Crystal; Space group; Method; Result
FeNi2Ir3; C2/m, No. 12; DFT-r2SCAN; "N(EF) with SOC 0.92 per eV per atom; E_coh (SOC) 5.55 eV/atom"
La2AuZn4Al3; P-4m2, No. 115; DFT-r2SCAN; "Im ε_inter at ħω = 0.5 eV 67; Im ε_inter at ħω = 0.75 eV 36; Im ε_inter at ħω = 1 eV 25; Im ε_inter at ħω = 1.25 eV 24; Im ε_inter at ħω = 1.5 eV 23; Im ε_inter at ħω = 2 eV 21"
Cs2RbSn2F7; C2/m, No. 12; r2SCAN shifted to the HSE06 gap; "direct absorption edge (α = 1 μm⁻¹) 4.43 eV; theoretical excess of the optical onset over the energy gap 0.19 eV; direct absorption edge (α = 10 μm⁻¹) 4.88 eV; direct-transition absorption coefficient α(589 nm) 0.00 per μm; ideal PCE at 0.5 μm absorber thickness (direct transitions only) 0.0 %"
Cs3NpPu3Te8; R-3m, No. 166; r2SCAN+rVV10; "closest Np–Te contact distance 3.08 Å; closest Pu–Te contact distance 3.14 Å; closest Cs–Te contact distance 3.80 Å"
Rb2TlInSe4; I-4, No. 82; r2SCAN+rVV10; "in-plane (ab) electron effective mass 0.35 m0; c-axis electron effective mass 0.36 m0"
Cs2Zn3ScF12; R-3m, No. 166; DFT-r2SCAN; "average Bader volume per Cs atom 38.4 Å^3; average Bader volume per Zn atom 7.8 Å^3; average Bader volume per Sc atom 8.1 Å^3; average Bader volume per F atom 14.8 Å^3"
Ba6Te2Se3S; C2/m, No. 12; r2SCAN+rVV10; "stiffness coefficient c44 37.6 GPa; stiffness coefficient c55 18.3 GPa; stiffness coefficient c66 15.9 GPa; stiffness coefficient c15 9.8 GPa; stiffness coefficient c25 -5.4 GPa; stiffness coefficient c35 -4.7 GPa"
Sc6PtSn2; P-62m; DFT-r2SCAN; "Sc 3d orbital occupancy per atom 1.8; barycentre of the filled part of the Sc 3d band referenced to the Fermi energy -1.55 eV; Pt 5d orbital occupancy per atom 8.9; barycentre of the filled part of the Pt 5d band referenced to the Fermi energy -3.95 eV; Sn 5s orbital occupancy per atom 1.4; barycentre of the filled part of the Sn 5s band referenced to the Fermi energy -7.71 eV"
BaYIn; P4/nmm, No. 129; DFT-r2SCAN; "main component Vzz of the EFG tensor at Ba 1.40 ×10²¹ V/m²; ηQ(Ba) 0.00; magnitude of the Ba quadrupole coupling constant 7.96 MHz; highest Ba NQR frequency 3.98 MHz; main component Vzz of the EFG tensor at Y 3.82 ×10²¹ V/m²; ηQ(Y) 0.00"
C3H2F3N3S; P21/c, No. 14; r2SCAN + spin-orbit coupling; "valence-band spin splitting 0.00 meV; spin-splitting coefficient αVB 0.00 eV Å; CB spin splitting 0.00 meV; spin-splitting coefficient αCB 0.00 eV Å"
In(SeO3)(OH); P-1, No. 2; DFT-r2SCAN; VB1–VB2 splitting 0.06 eV
Ni2MnS4; Imma; DFT-r2SCAN; "closest Ni–S contact distance 2.18 Å; closest Mn–S contact distance 2.36 Å"